Task: estimate the r2SCAN+rVV10 with HSE06 band edges result for Fddd TiSi2(111) on P21/c SrNb2O6(011) (remark: this method failed a lab check: a barrier's change between two metals on one substrate).
Answer: electron barrier height 0.52 eV and hole barrier height 3.99 eV

Q: What does r2SCAN with HSE06 band edges give for the GaN(10-10)–Ta₂Co interface (remark: this method failed its lab check)?
A: The electron barrier height is 0.65 eV and the hole barrier height is 2.50 eV.

Task: estimate the DFT (r2SCAN) result for crystalline W₃HfC₄ in contact with amorphous Al₂O₃, with 4.5 O/nm² at the interface (remark: a learned potential made the glass; this method failed its lab check).
Answer: effective metal work function 4.475 eV

Q: What does r2SCAN+rVV10 give for Fm-3m Co₂MnSi(110) grown on Pm-3m BaSnO₃(110) (remark: this method failed a lab check: work of separation)?
A: The ideal work of separation is 1.73 J/m2.

Q: What does r2SCAN with hybrid band edges give for the Si/amorphous CaHfO₃ interface (remark: a learned potential made the glass; this method failed its lab check)?
A: The conduction band offset (CBO, CaHfO₃ relative to Si) is 1.688 eV and the valence band offset (VBO, hole barrier) is 3.138 eV.

Task: estimate the r2SCAN with HSE06 band edges result for LaGe on Si(111).
Answer: electron barrier height 0.25 eV and hole barrier height 0.87 eV

Task: estimate the r2SCAN+rVV10 result for Pm-3m NbIr₃(110) grown on Pm-3m LaAlO₃(110).
Answer: shortest interfacial contact distance 1.95 Å and interfacial dipole shift 0.22 eV

Task: estimate the DFT (r2SCAN) result for MoSi2 on AlSb(001).
Answer: interface energy per unit area 1.96 J/m2

Task: estimate the r2SCAN+rVV10 result for Ia-3d Y₃Al₅O₁₂(110) grown on F-43m TiPtSn(110).
Answer: ideal work of separation 2.26 J/m2, shortest interfacial contact distance 1.78 Å and interfacial dipole shift -1.84 eV

Q: What does r2SCAN+rVV10 give for two-layer Bi₂Te₂S (remark: this method failed a lab check: work of separation)?
A: The W_sep is 0.289 J/m2.

Task: estimate the r2SCAN+rVV10 result for P4₂/mnm V₈N(100) grown on Fm-3m PbSe(100).
Answer: shortest interfacial contact distance 2.37 Å and interfacial dipole shift 0.62 eV

Q: What does r2SCAN+rVV10 give for Pm-3m NdZn(110) grown on Pm-3m TbMg(110)?
A: The ideal work of separation is 2.21 J/m2, the shortest interfacial contact distance is 3.02 Å and the Φ(NdZn) − Φ(TbMg) is -0.37 eV.

Q: What does DFT (r2SCAN) give for crystalline MoZr in contact with amorphous ZrO₂, with 7 O/nm² at the interface (remark: a learned potential made the glass)?
A: The workfunction of the detached gate metal is 4.049 eV and the W_sep (unrelaxed) is 3.715 J/m2.

Q: What does r2SCAN+rVV10 give for Im-3m V(100) grown on Fd-3m C(111)?
A: The shortest interfacial contact distance is 2.12 Å.

Q: What does r2SCAN+rVV10 give for Fm-3m ZrC(100) on Pm-3m Sr3BiN(100) (remark: this method failed a lab check: work of separation)?
A: The ideal work of separation is 1.01 J/m2.

Q: What does r2SCAN+rVV10 give for P-3m1 HfS2(0001) on Fm-3m PbS(111)?
A: The ideal work of separation is 0.23 J/m2, the shortest interfacial contact distance is 3.14 Å and the interfacial dipole shift is 1.07 eV.